## LiF (space group Fm-3m), (110) surface, 15.6 Å film
DFT (PBEsol) results
specific surface energy: 0.83 J/m2
expt.: LiF (Fm-3m): surface energy 0.34 J/m² (single crystal, solid-vapour)

## (110)-oriented intermetallic CoRu surface (space group P4/mmm, No. 123), 10.8-Å-thick slab
DFT (LDA) results
remark: doubtful: it includes the strain energy of another functional's geometry
specific surface energy: 3.40 J/m2

## InAl2N2P (space group P3m1), (11-20) surface, 3.5 Å film
DFT (r2SCAN) results
specific surface energy: 0.75 J/m2

## zuktamrurite (FeP2), (010) surface, 16.8-Å-thick slab
LAK results
remark: doubtful: it includes the strain energy of another functional's geometry
specific surface energy: 1.51 J/m2

## strontium lanthanum copper oxide SrLaCuO4 (space group I4mm, No. 107), (100) surface, 5.7-Å-thick slab
DFT (r2SCAN) results
remark: doubtful: it includes the strain energy of another functional's geometry
specific surface energy: 1.24 J/m2

## AgAl3 (space group C2/m), (100) surface, 9.6 Å film
PET-OMat-S (machine-learned potential) results
specific surface energy: 0.64 J/m2

## (010)-oriented ordered NiGe0.5Si0.5 surface (space group Pmn2_1, No. 31), 10.7-Å-thick slab
DFT (PBE) results
specific surface energy: 1.62 J/m2

## (10-10)-oriented Ti2CN surface (space group R-3m, No. 166), 3.5-Å-thick slab
DFT (r2SCAN) results
remark: doubtful: it includes the strain energy of another functional's geometry
specific surface energy: 2.91 J/m2

## hafnium zirconium titanium nitride HfZr2TiN2 (space group Amm2, No. 38), (010) surface, 7.7-Å-thick slab
vdW-DF-C09 results
remark: doubtful: it includes the strain energy of another functional's geometry
specific surface energy: 2.75 J/m2

## As2Sb2S3Te3 (space group C2/m), (010) surface, 4.0 Å film
DFT (PBE) results
specific surface energy: 0.05 J/m2

## (110)-oriented intermetallic MnZn surface (space group Pm-3m, No. 221), 6.2-Å-thick slab
WC results
remark: doubtful: it includes the strain energy of another functional's geometry
specific surface energy: 1.90 J/m2

## indium sulfide In2S3 (space group R-3, No. 148), (11-20) surface, 12.9-Å-thick slab
PET-OMAD-S+D3(BJ) (machine-learned potential) results
specific surface energy: 0.68 J/m2